Simulation summary

At the DFT-PBE level, the LiAg<sub>2</sub>Br<sub>3</sub> (100) surface (Cmmm) (slab thickness = 8.4 Å) (remark: doubtful: it includes the strain energy of another functional's geometry) shows a surface energy per unit area of 0.06 J m⁻².
At the DFT-PBEsol level, the ZrAlC<sub>2</sub> (110) surface (P4/mmm) (slab thickness = 4.6 Å) shows a surface energy per unit area of 1.23 J m⁻².
According to PW91, the (110) surface of B2 NiAl (Pm-3m) (12.3 Å film) (remark: doubtful: it includes the strain energy of another functional's geometry) has a surface energy per unit area of 1.54 J m⁻².
According to PBE+D3(BJ), the ordered ZnSe<sub>0.5</sub>Te<sub>0.5</sub> (11-20) surface (P3m1) (slab thickness = 6.3 Å) (remark: doubtful: it includes the strain energy of another functional's geometry) has a surface energy per unit area of 0.42 J m⁻².
According to SevenNet-0 (machine-learned potential), the L12 AuCu<sub>3</sub> (111) surface (slab thickness = 8.6 Å) has a surface energy per unit area of 1.05 J m⁻².
At the r2SCAN+rVV10 level, the (110) face of MgO (magnesia) (slab thickness = 17.9 Å) (remark: doubtful: it includes the strain energy of another functional's geometry) shows a surface energy per unit area of 2.69 J m⁻². Measurements on MgO (Fm-3m) find a mean surface energy of 1.2 J/m² (approximate experimental value).
According to SevenNet-l3i5 (machine-learned potential), the MoAl<sub>12</sub> (001) surface (Im-3) (slab thickness = 11.3 Å) has a surface energy per unit area of 0.99 J m⁻².
At the BLYP level, the (10-10) face of LuS (lutetium monosulfide) (P6<sub>3</sub>/mmc) (slab thickness = 9.4 Å) (remark: doubtful: it includes the strain energy of another functional's geometry) shows a surface energy per unit area of 0.58 J m⁻².
According to PET-MAD-S 1.6 (machine-learned potential), the TiW<sub>5</sub> (010) surface (Cmmm) (slab thickness = 13.5 Å) has a surface energy per unit area of 3.49 J m⁻².
According to DFT-PBE, the rock-salt tin antimonide (001) surface (slab thickness = 9.3 Å) has a surface energy per unit area of 0.30 J m⁻².
According to PET-OMat-S (machine-learned potential), the HgIn (11-20) surface (R-3m) (slab thickness = 9.3 Å) has a surface energy per unit area of 0.28 J m⁻².
According to DFT-PBEsol, the BaAl<sub>4</sub> (100) surface (I4/mmm) (slab thickness = 11.3 Å) has a surface energy per unit area of 0.89 J m⁻².
At the DFT-PBEsol level, the ordered W<sub>0.4</sub>Mo<sub>0.6</sub> (010) surface (Fmmm) (slab thickness = 6.7 Å) shows a surface energy per unit area of 3.39 J m⁻².
According to PET-OMAD-S (machine-learned potential), the hexagonal molybdenum phosphide (11-20) surface (slab thickness = 4.8 Å) has a surface energy per unit area of 2.48 J m⁻².
At the DFT-PBEsol level, the (001) face of YB<sub>12</sub> (yttrium dodecaboride) (Fm-3m) (slab thickness = 7.5 Å) shows a surface energy per unit area of 3.98 J m⁻².
At the DFT (LDA) level, the (111) surface of Ag (Fm-3m) (9.6 Å film) shows a surface energy per unit area of 1.35 J m⁻². When Ag (Fm-3m) is measured, the mean surface energy is 1.13 J/m² (solid-vapor).
At the SCAN level, the MnP-type platinum monogermanide (001) surface (slab thickness = 9.2 Å) (remark: doubtful: it includes the strain energy of another functional's geometry) shows a surface energy per unit area of 1.32 J m⁻².
At the r2SCAN+rVV10 level, the (100) surface of LiFeP (P4/nmm) (5.5 Å film) (remark: doubtful: it includes the strain energy of another functional's geometry) shows a surface energy per unit area of 1.93 J m⁻².
According to DFT (LDA), the (11-20) surface of h-ScN (P63/mmc) (5.5 Å film) (remark: doubtful: it includes the strain energy of another functional's geometry) has a surface energy per unit area of 1.71 J m⁻².
According to DFT (LDA), the (11-20) surface of LaYO3 (P-3m1) (7.5 Å film) has a surface energy per unit area of 1.35 J m⁻².
At the PET-OMat-S (machine-learned potential) level, the PtNiSi (110) surface (F-43m) (slab thickness = 9.7 Å) shows a surface energy per unit area of 1.47 J m⁻².
At the PET-OMat-S (machine-learned potential) level, the ordered InSe<sub>0.5</sub>S<sub>0.5</sub> (100) surface (Pmn2<sub>1</sub>) (slab thickness = 6.1 Å) shows a surface energy per unit area of 0.49 J m⁻².
According to PBE+D3, the Ag<sub>3</sub>Br<sub>2</sub>I (110) surface (I4/mmm) (slab thickness = 8.7 Å) (remark: doubtful: it includes the strain energy of another functional's geometry) has a surface energy per unit area of 0.33 J m⁻².
At the r2SCAN+rVV10 level, the (001) surface of ε-FeSi (P213) (15.6 Å film) (remark: doubtful) shows a surface energy per unit area of 3.03 J m⁻².
At the MACE-MPA-0 (machine-learned potential) level, the (11-20) surface of Y2CSe (R-3m) (7.4 Å film) shows a surface energy per unit area of 1.29 J m⁻².
At the SevenNet-l3i5 (machine-learned potential) level, the (110) face of galena (lead(II) sulfide) (Fm-3m) (slab thickness = 10.4 Å) shows a surface energy per unit area of 0.41 J m⁻².
According to DFT-PBEsol, the (110) face of AlN (aluminum nitride) (F-43m) (slab thickness = 6.2 Å) has a surface energy per unit area of 2.42 J m⁻².
According to MACE-MPA-0 (machine-learned potential), the Fe<sub>2</sub>Ni (10-11) surface (P-3m1) (slab thickness = 5.9 Å) has a surface energy per unit area of 2.29 J m⁻².
According to DFT-PBEsol, the cinnabar-type cadmium telluride (10-10) surface (P3<sub>2</sub>21) (slab thickness = 5.3 Å) (remark: doubtful: it includes the strain energy of another functional's geometry) has a surface energy per unit area of 0.36 J m⁻².
At the MACE-MPA-0 (machine-learned potential) level, the InBP<sub>2</sub> (11-20) surface (P3m1) (slab thickness = 3.7 Å) shows a surface energy per unit area of 0.12 J m⁻².
At the EAM (force field) level, the NiCu (110) surface (Pm-3m) (slab thickness = 9.8 Å) shows a surface energy per unit area of 2.48 J m⁻².
According to DFT-PBE, the LiAg (001) surface (I4<sub>1</sub>/amd) (slab thickness = 4.5 Å) has a surface energy per unit area of 0.71 J m⁻².